compound & space group & system & experiment & functional & remark & highest zone-center phonon frequency [cm-1] \\
\hline
Ca4Cu4SbAs3 & I4mm & at 10 GPa & - & PET-OMat-S (machine-learned potential) & without LO-TO splitting & 268 \\
AlSc$_{2}$N$_{3}$ & C2/m, monoclinic & using the Sc$_{2}$GaN$_{3}$ cell parameters & - & PET-OMAD-S (machine-learned potential) & without LO-TO splitting & 716 \\
Cs3RbSe2 & P-4m2 & - & - & r²SCAN & without LO-TO splitting & 106 \\
Sb$_{4}$AlN$_{5}$ & I$\bar{4}$m2, tetragonal & - & - & PET-MAD-S 1.6 (machine-learned potential) & without LO-TO splitting & 671 \\
pyrite-type GeN$_{2}$ & Pa$\bar{3}$, cubic & external pressure of 10 GPa & - & r²SCAN & without LO-TO splitting & 1019 \\
YNbO$_{4}$ (yttrium niobate) & P2/c, monoclinic & [100] axis strained by +2.4%, remaining dimensions unchanged & unstrained YNbO4 (M fergusonite (monoclinic), C2/c): highest zone-centre phonon = 832 cm⁻¹ (Raman-active modes only, Raman spectroscopy) & r²SCAN & without LO-TO splitting & 786 \\
HgMg$_{3}$Te$_{4}$ & P$\bar{4}$3m, cubic & under uniaxial strain of +1.5% in the [001] direction & - & HSE06 & without LO-TO splitting & 268 \\
LaFrO$_{2}$ & P6$_{3}$/mmc, hexagonal & - & - & PBEsol & without LO-TO splitting & 416 \\
AuCaSrSb & F$\bar{4}$3m, cubic & - & - & PBEsol & without LO-TO splitting & 153 \\
Mn$_{2}$As (dimanganese arsenide) & P4/nmm, tetragonal & - & - & PET-OMat-S (machine-learned potential) & without LO-TO splitting & 308 \\
Ag$_{2}$SrS$_{2}$ & P$\bar{3}$m1, trigonal & - & - & optB88-vdW & without LO-TO splitting & 249 \\
MgBeSe$_{2}$ & P$\bar{4}$m2, tetragonal & - & - & r²SCAN & without LO-TO splitting & 507 \\
Ba$_{2}$GeO$_{4}$ (barium orthogermanate) & I4/mmm, tetragonal & under uniaxial strain of +2% in the [001] direction & - & PBEsol & without LO-TO splitting & 501 \\
Ga$_{2}$AsSb & P$\bar{4}$m2, tetragonal & +0.75% (001) biaxial strain & - & PBEsol & without LO-TO splitting & 246 \\
GaBiSe & P21/m & - & - & r2SCAN+D3(BJ) & without LO-TO splitting & 256 \\
Al$_{3}$Ru$_{4}$Ge & P4/mmm, tetragonal & using the Fe$_{4}$Al$_{3}$Ge cell parameters & - & r²SCAN & without LO-TO splitting & 437 \\